First-principles data

amorphous In-Zn oxide (In:Zn = 2:1), O vacancy (charge +1; the missing O was bonded to 2 In and 2 Zn; nearest metals In at 1.8 Å, Zn at 2.3 Å, Zn at 2.6 Å, In at 2.6 Å and Zn at 3.3 Å); LAK on r²SCAN geometries (remark: not checked against measurements; a learned potential made the glass; it may ionize in a larger cell; this form is never the stable one in HSE06); standard deviation of the complete electron paramagnetic resonance line shape from hyperfine coupling to indium, gallium and hydrogen nuclei 452.7 mT; root-mean-square width of the entire electron spin resonance spectrum arising from indium, gallium and hydrogen hyperfine interactions (neglecting the nucleus that broadens it most) 12.5 mT; spin participation ratio (as a fraction of a cell of about 170 atoms) 0.040